Simulation summary

## H2As4O2S3 (P1)
r²SCAN+D4 results
formation energy per atom: -0.49 eV atom⁻¹

## Ir2Ta2B7 (P-6m2, #187), no spin
DFT-PBE results
formation energy per atom: -0.41 eV atom⁻¹

## Ca2Cs3Br7 (I4/mmm, #139)
r²SCAN0 results
formation energy per atom: -2.30 eV atom⁻¹

## copper(II) chloroaluminate (C2/m, #12)
r²SCAN+rVV10 results
formation energy per atom: -1.53 eV atom⁻¹

## K2BeF4 (Fddd)
DFT-r2SCAN results
formation energy per atom: -3.28 eV atom⁻¹

## Mn4FeH (I4/mmm)
DFT-r2SCAN results
formation energy per atom: 0.03 eV atom⁻¹

## ZrH2I2 (C2/m, #12)
optB86b-vdW results
formation energy per atom: -0.59 eV atom⁻¹

## AgHTe (P213, #198)
DFT-r2SCAN results
formation energy per atom: 0.08 eV atom⁻¹